First-principles data

Q: What does r²SCAN+rVV10 give for the reaction Ge-Se + NH3 → Ge-NH2 + H-Se of one molecule with one Ge-Se bond in non-crystalline GeSe (at the TS of a reactive Ge–Se bond of 2.51 Å, one chosen for a low product, attacked Ge bound to 3 Se, leaving Se bound to 2 Ge, angle 101° to the bond) (remark: a learned potential made the glass; the attacked bond doesn't fully break)?
A: The QTAIM charge of the attacked Ge center is 0.93 e, the QTAIM charge of the leaving Se atom is -0.42 e, the net atomic charge of the molecule's N from Bader analysis is -1.36 e and the QTAIM charge of the transferred H atom is 0.09 e.

Task: estimate the r²SCAN+rVV10 result for the reaction Ge-Se + HF → Ge-F + H-Se of one molecule with one Ge-Se bond in non-crystalline GeSe2 (reacted configuration for one typical 2.38 Å bond, starting first shell of attacked Ge: 4 Se, of departing Se: 2 Ge, starting angle at Se 80°) (remark: a learned potential made the glass).
Answer: QTAIM charge of the attacked Ge center 1.38 e, QTAIM charge of the leaving Se atom -0.12 e, net atomic charge of the molecule's F from Bader analysis -0.72 e and QTAIM charge of the transferred H atom -0.04 e

Q: What does r²SCAN+rVV10 give for the reaction Ge-O + NH3 → Ge-NH2 + H-O of one molecule with one Ge-O bond in non-crystalline GeO2 (molecular precursor state at one 160° Ge–O–Ge bridge selected for a low transition state, bond to be broken 1.75 Å, 4 O on the attacked Ge, 2 Ge on the leaving O) (remark: a learned potential made the glass)?
A: The QTAIM charge of the attacked Ge center is 2.50 e, the QTAIM charge of the leaving O atom is -1.31 e, the net atomic charge of the molecule's N from Bader analysis is -1.27 e and the QTAIM charge of the transferred H atom is 0.49 e.